First-principles data

crystal	symmetry	system	method	result
AgCuAl$_2$ intermetallic	Pmmm	-	DFT (PBE)	density of states within about 0.2 eV of the Fermi energy 0.244 states/eV per atom; average band velocity magnitude at E$_F$ 11.26 10⁵ m/s
hexagonal InGaO$_3$	-	biaxially strained by -2% in the (0001) plane	rev-vdW-DF2	CBM effective mass 0.20 m_e